{"compound": "RhTc2O6", "space_group": "#136", "system": "point defect V_O (q = 0)", "method": "r²SCAN", "change of the net moment by a vacancy [μB]": 0.10}
{"compound": "Li6MgHf2Zr2N8", "space_group": "#166", "system": "point defect V_N (q = 0)", "method": "r²SCAN", "change of the net moment by a vacancy [μB]": 0.00}
{"compound": "Zn23BeS23", "space_group": "#1", "system": "point defect V_Zn (q = 0)", "method": "LDA", "change of the net moment by a vacancy [μB]": 0.00}
{"compound": "Mn2Co2NiRhSn2", "space_group": "#115", "system": "point defect V_Co (q = 0)", "method": "r²SCAN", "change of the net moment by a vacancy [μB]": -2.52}